According to PBEsol + Landauer transport, the [1-10]-axis Σ11 (332) symmetric tilt CSL boundary with silver solute atoms in body-centred cubic molybdenum (sitting substitutionally on Mo positions, solute excess counted as 4.3 solute atoms per nm²) (remark: the same calculation in r2SCAN missed its lab check on pure metals' clean boundaries; may not be converged) has a ΔRA relative to the clean boundary of 0.255 fΩ m², a RA product of 1.14 fΩ m², a mean probability of electron backscattering at the interface of 58.7 % and a Landauer G/A of 0.5148 ×10¹⁵ S/m². At the r2SCAN + Landauer transport level, Ta substituting for Al at the Σ3 (111)[1-10] symmetric tilt grain boundary in CsCl-type NiAl (1.76 solute atoms per nm²) (remark: this method missed its lab check on pure metals' clean boundaries; may not be converged) shows a ΔRA relative to the clean boundary of 0.537 fΩ m², a RA product of 1.24 fΩ m², a mean probability of electron backscattering at the interface of 57.2 % and a Landauer G/A of 0.4626 ×10¹⁵ S/m². According to PBEsol + Landauer transport, S at the Σ5(001) twist GB in fcc Ir (sitting substitutionally on Ir positions, solute excess counted as 2.71 solute atoms per nm²) (remark: the same calculation in r2SCAN missed its lab check on pure metals' clean boundaries; the solute changed the boundary's structure; may not be converged) has a ΔRA relative to the clean boundary of 0.177 fΩ m², a RA product of 0.778 fΩ m², a mean probability of electron backscattering at the interface of 61.3 % and a Landauer G/A of 0.7888 ×10¹⁵ S/m². At the PBEsol with spin–orbit coupling + Landauer transport level, Ta at the Σ3 (112)[1-10] symmetric tilt grain boundary (coherent twin) in bcc W (substituting for W, 2.71 solute atoms per nm²) (remark: the same calculation in r2SCAN missed its lab check on pure metals' clean boundaries; the solute hardly binds there; the solute's site lies off the boundary plane; may not be converged) shows a ΔRA relative to the clean boundary of 0.090 fΩ m², a RA product of 1.28 fΩ m², a mean probability of electron backscattering at the interface of 50.1 % and a Landauer G/A of 0.3902 ×10¹⁵ S/m². According to r2SCAN + Landauer transport, the fcc Al Σ11 (113)[1-10] symmetric tilt GB with O at the boundary (interstitial segregant, 7.56 atoms/nm² of boundary) (remark: this method missed its lab check on pure metals' clean boundaries; may not be converged) has a ΔRA relative to the clean boundary of 0.411 fΩ m², a RA product of 0.757 fΩ m², a mean probability of electron backscattering at the interface of 52.0 % and a Landauer G/A of 0.6874 ×10¹⁵ S/m². At the LAK + Landauer transport level, B at the Σ9 (114)[1-10] symmetric tilt grain boundary in fcc Rh (interstitial segregant, 0.82 atoms/nm² of boundary) (remark: the same calculation in r2SCAN missed its lab check on pure metals' clean boundaries; may not be converged) shows a ΔRA relative to the clean boundary of 0.022 fΩ m², a RA product of 0.421 fΩ m², a mean probability of electron backscattering at the interface of 50.2 % and a Landauer G/A of 1.192 ×10¹⁵ S/m². According to r2SCAN + Landauer transport, B at the [1-10] Σ19 (331) symmetric tilt GB in fcc Cu (interstitial segregant, 0.9 atoms/nm² of boundary) (remark: this method missed its lab check on pure metals' clean boundaries; may not be converged) has a ΔRA relative to the clean boundary of 0.001 fΩ m², a RA product of 0.256 fΩ m², a mean probability of electron backscattering at the interface of 22.8 % and a Landauer G/A of 0.8922 ×10¹⁵ S/m². At the LAK + Landauer transport level, Mg at the (11-24)[1-100] symmetric tilt grain boundary in hcp Ru (sitting substitutionally on Ru positions, solute excess counted as 1.55 solute atoms per nm²) (remark: the same calculation in r2SCAN missed its lab check on pure metals' clean boundaries; may not be converged) shows a ΔRA relative to the clean boundary of -0.057 fΩ m², a RA product of 0.692 fΩ m², a mean probability of electron backscattering at the interface of 55.0 % and a Landauer G/A of 0.7954 ×10¹⁵ S/m². At the r2SCAN + Landauer transport level, a C11b MoSi2 bicrystal with Ta-for-Si substitution at its (112)[1-10] symmetric tilt boundary (boundary loaded with 1.22 solute atoms per nm²) (remark: this method missed its lab check on pure metals' clean boundaries; the functionals differ widely on the added resistance; may not be converged; sensitive to the cell, as the crystal has few channels) shows a ΔRA relative to the clean boundary of -1.8 fΩ m², a RA product of 13.0 fΩ m², a mean probability of electron backscattering at the interface of 62.8 % and a Landauer G/A of 0.04828 ×10¹⁵ S/m². At the PBEsol + Landauer transport level, substitutional Ni on Ti sites at the (131) twin boundary in C54 TiSi2 (2.74 solutes/nm², a < b < c setting) (remark: the same calculation in r2SCAN missed its lab check on pure metals' clean boundaries; may not be converged) shows a ΔRA relative to the clean boundary of 0.38 fΩ m², a RA product of 2.30 fΩ m², a mean probability of electron backscattering at the interface of 58.9 % and a Landauer G/A of 0.2561 ×10¹⁵ S/m². According to r2SCAN + Landauer transport, Mo substituting for Al at the Σ3 (111)[1-10] symmetric tilt grain boundary in CsCl-type RuAl (boundary loaded with 1.62 solute atoms per nm²) (remark: this method missed its lab check on pure metals' clean boundaries; the solute hardly binds there; the solute's site lies off the boundary plane; may not be converged) has a ΔRA relative to the clean boundary of -0.080 fΩ m², a RA product of 1.43 fΩ m², a mean probability of electron backscattering at the interface of 66.5 % and a Landauer G/A of 0.4656 ×10¹⁵ S/m². According to PBEsol + Landauer transport, the Σ3 (112)[1-10] symmetric tilt grain boundary in L1₂ Al3Sc with Cl at the Al site (boundary loaded with 1.22 solute atoms per nm²) (remark: the same calculation in r2SCAN missed its lab check on pure metals' clean boundaries; may not be converged) has a ΔRA relative to the clean boundary of 0.14 fΩ m², a RA product of 1.88 fΩ m², a mean probability of electron backscattering at the interface of 51.5 % and a Landauer G/A of 0.2738 ×10¹⁵ S/m². According to PBEsol + Landauer transport, (011)-twinned MnP-type NiSi with Ni replaced by Mo at the twin boundary (boundary loaded with 3.01 solute atoms per nm²) (remark: the same calculation in r2SCAN missed its lab check on pure metals' clean boundaries; may not be converged) has a ΔRA relative to the clean boundary of 0.55 fΩ m², a RA product of 2.33 fΩ m², a mean probability of electron backscattering at the interface of 57.0 % and a Landauer G/A of 0.2450 ×10¹⁵ S/m². At the r2SCAN + Landauer transport level, Mg substituting for Cu at the Σ5 (310)[001] symmetric tilt grain boundary in θ-CuAl2 (1.1 solute atoms per nm²) (remark: this method missed its lab check on pure metals' clean boundaries; may include another fault beside the boundary; may not be converged) shows a ΔRA relative to the clean boundary of 0.081 fΩ m², a RA product of 0.583 fΩ m², a mean probability of electron backscattering at the interface of 35.1 % and a Landauer G/A of 0.6013 ×10¹⁵ S/m². According to r2SCAN + Landauer transport, Al substituted on the Si site at the CoSi2 (fluorite) Σ9 (221)[1-10] symmetric tilt boundary (boundary loaded with 2.36 solute atoms per nm²) (remark: this method missed its lab check on pure metals' clean boundaries; may not be converged) has a ΔRA relative to the clean boundary of -0.22 fΩ m², a RA product of 1.76 fΩ m², a mean probability of electron backscattering at the interface of 58.9 % and a Landauer G/A of 0.3343 ×10¹⁵ S/m².